Calculated properties

With r2SCAN+rVV10, we obtain for h-BN-like ZnO with 16.7% Ca substitution on the cation sublattice, layers constrained to be planar (stress-free, one quasi-random Zn40Ca8O48 cell) an average effective coordination number of Zn of 4.3, an average bond length of Zn of 2.030 Å, an average effective coordination number of Ca of 4.9, an average bond length of Ca of 2.230 Å, an average effective coordination number of O of 4.3 and an average bond length of O of 2.055 Å.